{"formula": "Sn3SiC2", "sg": "P3m1", "case": "+2.4% biaxial strain in the (0001) plane, other dimensions held", "xc": "r2SCAN+rVV10", "mean distance to the nearest neighbour [Å]": 2.136, "shortest distance from C to its first shell of neighbours [Å]": 1.488, "longest distance from C to its first shell of neighbours [Å]": 1.488}
{"formula": "SnCdO2", "case": "sheet", "xc": "DFT (PBE)", "mean distance to the nearest neighbour [Å]": 2.220, "height between the outermost atoms [Å]": 1.737, "lattice constant a [Å]": 4.141, "mean distance from the Cd site to its 4 nearest neighbours [Å]": 2.191}
{"formula": "FePtNi", "sg": "I4mm", "case": "on the lattice of FeCoNi", "xc": "DFT (PBE)", "mean distance to the nearest neighbour [Å]": 2.388, "mean distance from the Pt site to its 14 nearest neighbours [Å]": 2.643}
{"formula": "TiSSe", "case": "sheet", "xc": "DFT (r2SCAN)", "mean distance to the nearest neighbour [Å]": 2.479, "height between the outermost atoms [Å]": 3.270, "lattice constant a [Å]": 6.840, "lattice constant b [Å]": 11.85, "mean distance from the Ti site to its 6 nearest neighbours [Å]": 2.511}
{"formula": "trigonal ordered Ga0.5Al0.5As", "sg": "P3m1", "case": "lattice fixed to that of GaAlP2", "xc": "DFT (r2SCAN)", "mean distance to the nearest neighbour [Å]": 2.365, "mean distance from the As site to its 4 nearest neighbours [Å]": 2.367}
{"formula": "monoclinic HfPtS4", "sg": "C2/m", "case": "lattice fixed to that of TiPtS4", "xc": "PBE+D3(BJ)", "mean distance to the nearest neighbour [Å]": 2.424, "mean distance from the Hf site to its 6 nearest neighbours [Å]": 2.502}
{"formula": "Ga2Cu", "sg": "P4/mmm", "case": "on the lattice of Al2Cu", "xc": "DFT (PBE)", "mean distance to the nearest neighbour [Å]": 2.516, "mean distance from the Ga site to its 4 nearest neighbours [Å]": 2.516}
{"formula": "monoclinic ordered Ge0.5SiSn0.5C", "sg": "Cm", "case": "(100) plane strained biaxially by +1.5%, remaining dimensions unchanged", "xc": "DFT (PBE)", "mean distance to the nearest neighbour [Å]": 2.051, "shortest distance from Si to its first shell of neighbours [Å]": 1.915, "longest distance from Si to its first shell of neighbours [Å]": 2.058}
{"formula": "Cd6S2Se3Te", "sg": "P31m", "case": "+2.4% uniaxial strain along [0001], other dimensions held", "xc": "DFT (PBEsol)", "mean distance to the nearest neighbour [Å]": 2.610, "shortest distance from Se to its first shell of neighbours [Å]": 2.651, "longest distance from Se to its first shell of neighbours [Å]": 2.673}
{"formula": "B2 PtAl", "case": "(001) plane strained biaxially by +1.5%, remaining dimensions unchanged", "xc": "DFT (PBE)", "mean distance to the nearest neighbour [Å]": 2.703, "shortest distance from Pt to its first shell of neighbours [Å]": 2.703, "longest distance from Pt to its first shell of neighbours [Å]": 2.703}
{"formula": "CuGa2SiN4", "sg": "P-6m2", "case": "+2.25% biaxial strain in the (0001) plane, other dimensions held", "xc": "DFT (PBEsol)", "mean distance to the nearest neighbour [Å]": 1.925, "shortest distance from N to its first shell of neighbours [Å]": 1.883, "longest distance from N to its first shell of neighbours [Å]": 1.974}
{"formula": "orthorhombic LiGaTaP3", "sg": "Ama2", "case": "lattice fixed to that of LiAlTaP3", "xc": "DFT (PBEsol)", "mean distance to the nearest neighbour [Å]": 2.391, "mean distance from the Ga site to its 5 nearest neighbours [Å]": 2.453}
{"formula": "Hf3TiO8", "sg": "Cmmm", "case": "on the lattice of Hf3ZrO8", "xc": "DFT (r2SCAN)", "mean distance to the nearest neighbour [Å]": 2.165, "mean distance from the Ti site to its 8 nearest neighbours [Å]": 2.156}
{"formula": "trigonal WTeCrO9", "sg": "P3m1", "case": "lattice fixed to that of WTeMoO9", "xc": "DFT (PBE)", "remark": "doubtful", "mean distance to the nearest neighbour [Å]": 1.798, "mean distance from the Cr site to its 6 nearest neighbours [Å]": 1.861}
{"formula": "cubic indium arsenide", "sg": "F-43m", "case": "+1.5% strain along the [111] axis, no transverse cell relaxation", "xc": "DFT (PBE)", "mean distance to the nearest neighbour [Å]": 2.690, "shortest distance from As to its first shell of neighbours [Å]": 2.690, "longest distance from As to its first shell of neighbours [Å]": 2.704}
{"formula": "trigonal PbSi3", "sg": "P-3m1", "case": "lattice fixed to that of SnSi3", "xc": "DFT (PBEsol)", "mean distance to the nearest neighbour [Å]": 2.400, "mean distance from the Pb site to its 4 nearest neighbours [Å]": 2.570}
{"formula": "hexagonal CdSiN2", "sg": "P-6m2", "case": "lattice fixed to that of ZnSiN2", "xc": "PBE+D3(BJ)", "mean distance to the nearest neighbour [Å]": 1.813, "mean distance from the Cd site to its 3 nearest neighbours [Å]": 1.813}
{"formula": "tetragonal LiAg3", "sg": "I4/mmm", "case": "(001) plane strained biaxially by +1.5%, remaining dimensions unchanged", "xc": "DFT (PBEsol)", "mean distance to the nearest neighbour [Å]": 2.856, "shortest distance from Ag to its first shell of neighbours [Å]": 2.856, "longest distance from Ag to its first shell of neighbours [Å]": 2.866}
{"formula": "trigonal HfZrNbN3", "sg": "P-3m1", "case": "+2% strain along the [11-20] axis, no transverse cell relaxation", "xc": "DFT (PBE)", "mean distance to the nearest neighbour [Å]": 2.242, "shortest distance from Zr to its first shell of neighbours [Å]": 2.279, "longest distance from Zr to its first shell of neighbours [Å]": 2.331}
{"formula": "orthorhombic RuTiV2O8", "sg": "Imm2", "case": "lattice fixed to that of HfTiV2O8", "xc": "DFT-LDA", "mean distance to the nearest neighbour [Å]": 1.841, "mean distance from the Ru site to its 6 nearest neighbours [Å]": 1.991}
{"formula": "monoclinic Pb2ScTaS6", "sg": "C2/m", "case": "+1% strain along the [100] axis, no transverse cell relaxation", "xc": "DFT (PBE)", "mean distance to the nearest neighbour [Å]": 2.562, "shortest distance from S to its first shell of neighbours [Å]": 2.434, "longest distance from S to its first shell of neighbours [Å]": 2.597}
{"formula": "monoclinic ordered Sc0.5Ga0.5N", "sg": "P2/m", "case": "lattice fixed to that of ScInN2", "xc": "DFT (PBEsol)", "mean distance to the nearest neighbour [Å]": 2.117, "mean distance from the Ga site to its 6 nearest neighbours [Å]": 2.290}
{"formula": "monoclinic Ta3VO10", "sg": "Pm", "case": "lattice fixed to that of Ta3NbO10", "xc": "DFT-LDA", "mean distance to the nearest neighbour [Å]": 1.808, "mean distance from the V site to its 5 nearest neighbours [Å]": 1.795}
{"formula": "tetragonal strontium titanate", "sg": "P4mm", "case": "lattice fixed to that of BaTiO3", "xc": "DFT (PBEsol)", "mean distance to the nearest neighbour [Å]": 2.064, "mean distance from the Sr site to its 12 nearest neighbours [Å]": 2.834}